With PET-OMAD-S (machine-learned potential), we obtain for Sn3Ge3C2 (R3m) (remark: without LO-TO splitting) a maximum zone-center phonon frequency (no LO-TO splitting) of 658 cm⁻¹.